[r2SCAN+rVV10] clean (0001) facet of Ru, reaction Ru(tmm)(CO)3 → C7H5O3Ru* + H* (by C-H scission; Ru(tmm)(CO)3 = tricarbonyl(trimethylenemethane)ruthenium) at a full inhibitor layer of hexanethiol (bound by HexSH → C6H13S* + ½ H2; 5.7 per nm²), less one molecule per cell,, 1.57 nm² supercell: reacting C···H separation at the transition state = 1.59 Å, reacting H···Ru separation at the transition state = 1.65 Å, reacting C···Ru separation at the transition state = 2.09 Å
[r2SCAN+rVV10] clean (110) facet of W, reaction HfCp(NMe2)3 → C11H22HfN3* + H* (by C-H scission; HfCp(NMe2)3 = (cyclopentadienyl)tris(dimethylamido)hafnium) at a full inhibitor layer of trichloro(propyl)silane (bound by Si(nPr)Cl3 → SiC3H7* + 3 Cl*; 1.3 per nm²), 1.48 nm² supercell (remark: the inhibitors move aside, over an unknown barrier): reacting C···H separation at the transition state = 1.60 Å, reacting H···W separation at the transition state = 1.83 Å, reacting C···W separation at the transition state = 2.59 Å
[r2SCAN+rVV10] clean (111) facet of Cu, reaction AlMe2(OiPr) → C5H12AlO* + H* (by C-H scission; AlMe2(OiPr) = isopropoxodimethylaluminium) at a full inhibitor layer of acetylacetone (enol) (bound by Hacac → C5H7O2* + ½ H2; 2.7 per nm²), 1.48 nm² supercell (remark: the inhibitors move aside, over an unknown barrier): reacting C···H separation at the transition state = 1.88 Å, reacting H···Cu separation at the transition state = 1.61 Å, reacting C···Cu separation at the transition state = 2.10 Å